Calculated properties

Formula, Symmetry, Case, Method, Remark, Result
CsCl-type thulium monoantimonide, -, -, r2SCAN+rVV10, 4f levels left out, calculated band-gap energy 0.0 eV
TiNiPtGa, F-43m, -, r2SCAN, -, minimum Ni–Ga interatomic distance 2.62 Å; minimum Ti–Ni interatomic distance 2.62 Å; minimum Ti–Pt interatomic distance 2.62 Å
Ba2TeCl2, P-3m1, -, r2SCAN+rVV10, -, electron band mass 0.66 m0
Pd2Si (dipalladium silicide), R-3m, -, r2SCAN, -, reflectivity (450 nm) 43 %; reflectivity (550 nm) 55 %; reflectivity (633 nm) 53 %; reflectivity (650 nm) 53 %
C26H22CuN8O12, P-1, -, r2SCAN+rVV10 shifted to the HSE06 gap, -, "refractive index (589 nm, 54° from c) 1.58; refractive index n at 5° from [010] (λ = 589 nm) 1.74; refractive index (589 nm, 42° from c) 1.82"
C4H5EuN2O7S, P21/c, -, r2SCAN+rVV10, -, B/G 2.11; speed of longitudinal sound waves 4.47 km/s; shear sound velocity 2.41 km/s; average elastic wave velocity vm 2.69 km/s; θD 366 K; amorphous limit of the lattice thermal conductivity 1.1 W m-1 K-1
Ag5SbSe5, C2/m, -, r2SCAN, -, reflectivity (450 nm) 38 %; reflectivity (550 nm) 37 %; reflectivity (633 nm) 35 %; reflectivity (650 nm) 35 %
Pd4MnSb, C2/m, recoil-free γ-ray resonance absorption by antimony-121, r2SCAN, -, Sb isomer shift relative to InSb 1.38 mm/s; eQV_zz(Sb) 1.68 mm/s; EFG Vzz (Sb) -3.82 ×10²¹ V/m²; Sb-site field-gradient asymmetry parameter 0.48
Ge2Te2S, Cmc21, -, r2SCAN+rVV10, -, 4s-projected local density of states at the Fermi level per eV per germanium atom 0.16; 4p-projected local density of states at the Fermi level per eV per germanium atom 0.11; 5s-projected local density of states at the Fermi level per eV per tellurium atom 0.017; 5p-projected local density of states at the Fermi level per eV per tellurium atom 0.54; 3p-projected local density of states at the Fermi level per eV per sulfur atom 0.20
C35H24N2O14Rh2, P-1, -, r2SCAN+rVV10, -, ⟨q_Bader⟩(N) -1.27 e; ⟨q_Bader⟩(H) 0.08 e; ⟨q_Bader⟩(Rh) 1.11 e; ⟨q_Bader⟩(C) 0.43 e; ⟨q_Bader⟩(O) -1.18 e
Ti2VMo3, Cmmm, -, r2SCAN, -, "Ti 3d PDOS per atom integrated over occupied states 2.9; titanium 3d band centre (filled states only, Fermi level at zero) -1.47 eV; V 3d PDOS per atom integrated over occupied states 3.9; vanadium 3d band centre (filled states only, Fermi level at zero) -1.56 eV; Mo 4d PDOS per atom integrated over occupied states 5.4; molybdenum 4d band centre (filled states only, Fermi level at zero) -1.87 eV"
ilmenite-type MgNaCl3, -, -, r2SCAN, -, modulus of the magnesium nuclear quadrupole coupling e²Qq/h 0.362 MHz; highest Mg NQR frequency 0.109 MHz; EFG Vzz (Cl) -5.16 ×10²¹ V/m²; Cl-site field-gradient asymmetry parameter 0.40; modulus of the chlorine nuclear quadrupole coupling e²Qq/h 10.2 MHz; highest Cl NQR frequency 5.23 MHz